Simulation summary

r2SCAN predicts that PdNaAs [P6_3/mmc] has a volume of 17.1 Å³ per atom.
HSE06 predicts that LiCaF3 [Pnma] has a calculated band gap of 10.51 eV.
PBE gives Heusler AlPt2Sc a net magnetic moment of 0.00 μB per atom.
r²SCAN+rVV10 gives NaBa2AsTe [P4/nmm] a formation energy of -1.44 eV per atom.
r²SCAN+U gives MoLiF4 [P2/c] a largest atomic moment of 1.68 μB and a magnetisation of 0.00 T.
HSE06 gives Ba3NS [C2/m] a formation energy of -1.09 eV per atom.
vdW-DF3-opt2 gives AgDyS2 [P-3m1] a volume of 21.0 Å³ per atom.
r²SCAN+U predicts that VF2 [Pbcn] has a net magnetic moment of 0.00 μB per atom.
r²SCAN+U gives Sr2TaVO6 [I4/m] a density of 6.71 g/cm³ and an energy above competing phases of -46 meV/atom.
DD-RSH-CAM with spin-orbit coupling predicts that β-NaFeO2-type zinc germanium nitride has a calculated band gap of 3.84 eV. Measurements on it find a band gap of 3.2 eV.
r2SCAN gives KIr(PO4)2 [C2/m] a volume of 13.8 Å³ per atom.
r2SCAN gives ReCrGdB6 [Imm2] a formation energy of -0.49 eV per atom.
r²SCAN+rVV10 gives B2O3 [Cmcm] (no spin) a formation energy of -2.54 eV per atom. In experiments on B2O3 (hexagonal, P3121), the formation enthalpy is -1272.8 kJ/mol (298 K).
r2SCAN predicts that W3UN6 [P6_3/mcm] has a bulk modulus of 250 GPa.
r2SCAN gives Zr2TiNS2 [P63/mmc] a bulk modulus of 168 GPa.
r2SCAN predicts that CaGeN [P4/nmm] has a density of 4.42 g/cm³, an energy above competing phases of 31 meV/atom, a cohesive energy of 4.36 eV/atom and a states at Fermi level of 0.17 per eV per atom.